First-principles data

Calculations on substitutional Ga on the Fe site in a sheet of FeI₂ (under +0.5% of biaxial strain in its plane, 25% Ga) with DFT (r2SCAN) (remark: not the ground state) yield a spin polarisation near the Fermi level of -58.34 %, a total spin magnetic moment of the cell of 11.16 Bohr magnetons and a max. atomic spin moment m_s of 3.447 Bohr magnetons.
Calculations on substitutional O on the N site in Fe₄N (space group Pm-3m, #221) (25% O) with DFT (PBEsol) (remark: doubtful) yield a spin polarisation near the Fermi level of -44.70 %.
Calculations on a (111) slab of awaruite (FeNi₃) (4.1 Å film) with DFT (PBE) yield a spin polarisation near the Fermi level of -66.61 % and a max. atomic spin moment m_s of 2.932 Bohr magnetons.
With DFT (PBE), we obtain for FeMo₂(001) (space group Fmmm, #69) (12.9 Å film) a spin polarisation near the Fermi level of 4.75 %.
Calculations on α-Co (space group P6₃/mmc, #194) with DFT (PBEsol) (remark: doubtful) yield a spin polarisation near the Fermi level of -48.19 %.
With DFT (PBE), we obtain for Cu4SeSO10 (space group Cm) a spin polarisation near the Fermi level of -21.67 %, a max. atomic spin moment m_s of 0.387 Bohr magnetons and an enthalpy of mixing ΔH_mix from the C2/m end members Cu₂SO₅ and Cu₂SeO₅ of 0.982 meV atom⁻¹.
With DFT (r2SCAN), we obtain for a neutral Cr-on-Ni antisite in NiCr2O4 (space group Fd-3m) (28-atom cell) a spin polarisation near the Fermi level of 25.26 %, a total spin magnetic moment of the cell of 14.42 Bohr magnetons and a max. atomic spin moment m_s of 3.318 Bohr magnetons.
With DFT (PBE), we obtain for the (11-20) surface of NiCu (space group P-6m2) (8.6 Å film) (remark: doubtful) a spin polarisation near the Fermi level of -43.10 %.
Calculations on C14 Laves phase Fe₂Ti(10-10) (4.0 Å film) with DFT-LDA yield a spin polarisation near the Fermi level of -28.00 % and a max. atomic spin moment m_s of 1.914 Bohr magnetons.
Calculations on Pt substituting for Ni (next to 8 Ni and 4 Si) in Ni6GaSi (space group P4/mmm) (16.7% Pt) with DFT (PBEsol) (remark: doubtful: the k-mesh, or the interpolation on it, may be too coarse) yield a spin polarisation near the Fermi level of -15.40 %, a total spin magnetic moment of the cell of 0.622 Bohr magnetons and a max. atomic spin moment m_s of 0.133 Bohr magnetons.
Calculations on a (001)-cut slab of Fe (about 8 Å thick, with Co for the outermost Fe) with DFT-LDA yield a spin polarisation near the Fermi level of -41.38 % and a max. atomic spin moment m_s of 2.248 Bohr magnetons.
With DFT (PBEsol), we obtain for a neutral Mg-on-Ni antisite defect (site 2 of 2) in Ni₄MgO₅ (space group R-3m, #166) (40-atom cell) a spin polarisation near the Fermi level of -19.89 % and a max. atomic spin moment m_s of 1.523 Bohr magnetons.
With DFT (PBE), we obtain for FeRuSr₂O₆ (space group Fm-3m, #225) (remark: not the ground state) a spin polarisation near the Fermi level of 32.89 % and a max. atomic spin moment m_s of 3.444 Bohr magnetons.
Calculations on AlAgPtCo(110) (space group F-43m, #216) (8.6 Å film) with DFT (PBEsol) yield a spin polarisation near the Fermi level of -60.87 %.
With DFT (r2SCAN), we obtain for MnFe2Si (space group Fm-3m) a spin polarisation near the Fermi level of 93.87 % and a max. atomic spin moment m_s of 2.831 Bohr magnetons.
With DFT (PBE), we obtain for a (110) slab of tetrataenite (FeNi) (10.5 Å film) (remark: doubtful) a spin polarisation near the Fermi level of -69.91 %.
Calculations on Au₅CuNi₆ (space group Pmm2, #25) with DFT (PBEsol) (remark: doubtful) yield a spin polarisation near the Fermi level of -29.02 %.
With DFT (PBEsol), we obtain for a neutral Co-on-Hf antisite defect in Co₂Hf (space group Fd-3m, #227) (24-atom cell) a spin polarisation near the Fermi level of -31.34 % and a max. atomic spin moment m_s of 0.973 Bohr magnetons.
With DFT (PBE), we obtain for the (11-20) surface of CoFe (space group P-6m2) (3.7 Å film) (remark: not the ground state; doubtful) a spin polarisation near the Fermi level of -62.11 %.
With DFT (PBE), we obtain for CuNiCoIr(110) (space group Pmm2, #25) (6.4 Å film) (remark: doubtful) a spin polarisation near the Fermi level of -35.69 %.
With DFT (PBE), we obtain for CsCl-type RhFe(110) (6.4 Å film) a spin polarisation near the Fermi level of -55.06 % and a max. atomic spin moment m_s of 3.274 Bohr magnetons.
Calculations on an atomically thin sheet of CrTiTe₄ (space group C2/m, #12) (2 layers) with DFT-LDA (remark: doubtful) yield a spin polarisation near the Fermi level of 32.02 %.
With DFT (PBE), we obtain for the (110) surface of Co2FeSi (space group Fm-3m) (4.0 Å film) a spin polarisation near the Fermi level of -34.67 % and a max. atomic spin moment m_s of 2.921 Bohr magnetons.
Calculations on Bi₂MnCa(100) (space group P4/nmm, #129) (4.5 Å film) with DFT (r2SCAN) (remark: not the ground state; doubtful) yield a spin polarisation near the Fermi level of -28.71 %.